Simulation summary

alpha-cristobalite SiO<sub>2</sub> (101) surface carrying 4.9 × 10¹⁴ single silanols/cm², band of the C-C stretch of CH3 bonded to C (mixed with the symmetric N-C stretch of CH2 bonded to C and N; rock of CH3 bonded to C; the 2nd highest in wavenumber of 3 such; one mode per cell) at the reacting site after the step O-H* + SiMe3(NEt2) → O-SiMe2(NEt2)* + CH4, cell area 1.6 nm² by rev-vdW-DF2 (remark: such values missed their lab check in r2SCAN+rVV10; the product may have lower forms) → harmonic frequency ω 997 cm⁻¹
hydroxylated monoclinic HfO2(-111), with 2.3 terminal OH and 2.3 bridging OH per nm², band of the umbrella of CH3 bonded to C (2 modes per cell) at the reacting site after the step O-H* + AlEt3 → O-AlEt2* + C2H6, 1.3 nm² cell by DFT (PBEsol) (remark: such values missed their lab check in r2SCAN+rVV10; the product may have lower forms) → intensity-weighted band centre (harmonic) 1322 cm⁻¹
a-InGaZnO<sub>4</sub> with 6.9 surface OH sites per nm², band of the bend of OH bonded to two Zn (one mode per cell) at the reacting site after the step O-H* + WF6 → O-WF5* + HF, cell area 1.2 nm² by DFT (PBEsol) (remark: such values missed their lab check in r2SCAN+rVV10; one small patch, and a learned potential made the glass; the product may have lower forms) → harmonic frequency ω 883 cm⁻¹
β-Si<sub>3</sub>N<sub>4</sub>(10-10) functionalized with NH<sub>2</sub> at 4.5/nm² and NH at 4.5/nm², band of the antisymmetric N-H stretch of hydrogen-bonded NH2 bonded to Si (4 modes per cell) at the reacting site before the step N-H* + Hf(NMe2)4 → N-Hf(NMe2)3* + HNMe2, cell area 1.3 nm² by r²SCAN+rVV10 (remark: such values missed their lab check in r2SCAN+rVV10) → intensity-weighted band centre (harmonic) 3532 cm⁻¹, harmonic vibrational frequency upon H-to-D isotopic substitution 2597 cm⁻¹
bare Si(001)-2×1, band of the scissor of GeH2 bonded to two Ge (mixed with the scissor of GeH2 bonded to Ge; one mode per cell) at the reacting site after the step Ge2H6(g) → Ge2H5* + H* (at the two atoms of one dimer (bare Ge and bare Ge)), cell area 2.4 nm² by rev-vdW-DF2 (remark: the product may have lower forms) → harmonic frequency ω 816 cm⁻¹
beta-SiC, C–C defect pair (C<sub>Si</sub>–C<sub>Si</sub>), 3C polytype, charge +1, Cs symmetry, local vibrational mode: the highest of 5 by DFT (r2SCAN) (remark: may lie within the host's longitudinal optical band) → harmonic frequency ω 994 cm⁻¹
pristine Mo(110), band of the antisymmetric C-H stretch of CH3 bonded to O (2 modes per cell) at the reacting site before the step OMe* → H2C=O* + H* (earlier: OMe is adsorbed alone), cell area 1.1 nm² by DFT (PBEsol) (remark: such values missed their lab check in r2SCAN+rVV10) → intensity-weighted band centre (harmonic) 3028 cm⁻¹